Computed values

Ca on Hf's site next to N on O's site in monoclinic HfO2 (P21/c) (charge 0, spin 1/2, on the O site with 3 Hf at a mean 2.08 Å, about C1 symmetry, nucleus: O with 4 Hf at 2.15 to 2.27 Å, 3.6 Å from the atom with the most spin) was studied in PBEsol on HSE06 geometries, where its isotropic part of the ¹⁷O hyperfine tensor equals -3.17 MHz, its electron–nuclear dipolar coupling constant T for ¹⁷O (A∥ = A<sub>iso</sub> + 2T) equals -1.29 MHz, its ¹⁷O quadrupole coupling constant equals -0.79 MHz and its atomic spin population (Voronoi partitioning) equals 0.007 electrons.